Simulation summary

yttrium dititanate (Y2Ti2O7) [Cmc21, No. 36], holes; HSE06+SOC (remark: The holes are so heavy that they may hop rather than move in bands, which the calculation assumes); maximum power factor per unit relaxation time (PF/τ) at 300 K 12 ×10¹⁰ W/(m K² s); maximum power factor per unit relaxation time (PF/τ) at 600 K 14 ×10¹⁰ W/(m K² s); maximum power factor per unit relaxation time (PF/τ) at 900 K 13 ×10¹⁰ W/(m K² s)
Ga2Sr2SiO7 [P21, No. 4]; r2SCAN (remark: signs depend on the cell's orientation); piezoelectric constant d14 -0.1 pC/N; piezoelectric constant d16 -0.6 pC/N; piezoelectric constant d21 -0.5 pC/N; piezoelectric constant d22 -0.4 pC/N; piezoelectric constant d23 0.4 pC/N; piezoelectric constant d25 3.0 pC/N
Zn2Fe3RhO8 [R-3m], at 300 K; r2SCAN+U; Λ_median of heat-carrying phonons 180 nm; median heat-carrier speed 3.3 km/s; median heat-carrier lifetime 40 ps
zinc-blende manganese(II) selenide; r2SCAN and HSE06; elastic modulus c11 64.7 GPa; elastic modulus c12 45.9 GPa; elastic modulus c44 20.5 GPa